Simulation summary

With PET-MAD-S 1.6 (machine-learned potential), we obtain for a neutral missing Si atom in ordered Si0.5Ge0.5 in Imm2 (ε_biaxial = -1% in (001) (tetragonal {100}), 32 atoms/cell, Si-rich) a formation enthalpy of 2.83 eV.
Calculations on a neutral missing N atom (site 1 of 6) in ordered In0.875Al0.125N in Cm (32-atom cell, chemical potentials of the pure elements) with PBEsol yield a formation enthalpy of 1.92 eV.
With LDA, we obtain for a neutral missing Ni atom (6-fold site) in Ni5Ti in F-43m (Ni-rich limit, 24-atom supercell) a formation enthalpy of 1.48 eV.
Calculations on a neutral missing Hf atom in ordered Hf0.5Zr0.5O2 in P-4m2 (24-atom cell, chemical potentials of the pure elements) with PBE (remark: doubtful: it includes the strain energy of another functional's geometry) yield a formation enthalpy of 16.06 eV.
Calculations on a neutral C-on-Si antisite (next to 2 C) in Si4CGe3 in Amm2 (32-atom cell, chemical potentials of the pure elements) with r2SCAN (remark: doubtful: it includes the strain energy of another functional's geometry) yield a formation enthalpy of 3.99 eV.
Calculations on a neutral missing Ti atom (site 3 of 3) in Ti3TaSi4 in Pmmm (32-atom cell, chemical potentials of the pure elements) with PBE (remark: doubtful: it includes the strain energy of another functional's geometry) yield a formation enthalpy of 1.54 eV.
Calculations on a neutral N interstitial in rock-salt TiN in Fm-3m (32-atom cell, Ti-rich) with PET-OMat-S (machine-learned potential) yield a formation enthalpy of 8.08 eV.
Calculations on a neutral N-on-C antisite in Nb3MoCN2 in I4mm (35-atom cell, from the pure elements) with PBEsol yield a formation enthalpy of -1.32 eV.